{"formula": "(010)-oriented FeB-type NiY surface", "case": "10.3 Å thick film", "xc": "DFT (PBE)", "surface energy σ [J/m^2]": 1.3}
{"formula": "(10-10)-oriented hcp strontium surface", "sg": "P63/mmc", "case": "7.2 Å thick film", "xc": "optB86b-vdW", "workfunction [eV]": 2.7, "measured": "Sr (phase not stated): work function = 2.59 eV (relatively uncertain value, thermionic emission)"}
{"formula": "hexagonal BeNaSb", "sg": "P63/mmc", "case": "biaxially strained by -1.6% in the (0001) plane", "xc": "r2SCAN meta-GGA", "theoretical maximum gap around the Fermi energy [eV]": 1.060, "theoretical E_gap (HOMO-LUMO) [eV]": 1.060}
{"formula": "trigonal chromic chloride", "sg": "P3212", "case": "ultrathin sheet, layer count 2", "xc": "rev-vdW-DF2", "net magnetization [μB/atom]": 0.8}
{"formula": "HfSn", "case": "(11-20) film, about 8 Å thick, with Li for the outermost Hf", "xc": "DFT (PBEsol)", "workfunction [eV]": 3.6}
{"formula": "(110)-oriented tetragonal Cu2ScZr surface", "sg": "P4/mmm", "case": "4.5 Å thick film", "xc": "DFT (PBE)", "DOS within ~0.2 eV of EF [states/eV per atom]": 1.373}
{"formula": "orthorhombic GeSiTiV", "sg": "Pmm2", "xc": "DFT (PBEsol)", "DOS within ~0.4 eV of EF [states/eV per atom]": 0.686}
{"formula": "monoclinic C2Ge2Si7Sn3", "sg": "Cm", "xc": "WC", "remark": "doubtful: it includes the strain energy of another functional's geometry", "heat of formation [eV atom⁻¹]": 0.3}